Simulation summary

Pb2O3 (lead sesquioxide) [R3c]
functional: optB86b-vdW
density: 9.84 g/cm³
energy above competing phases: 34 meV/atom
expt.: Pb2O3 (P21/c): density = 10.05 g/cm³ (298 K)

AuBa2Cl2F3 [Cmme]
functional: r2SCAN
formation energy: -3.0 eV/atom

spinel magnesium scandium sulfide
functional: HSEsol
magnetic moment: 0.0 μB/atom

VK2Se3 [Cmc21]
functional: PBE
magnetic moment: 0.2 μB/atom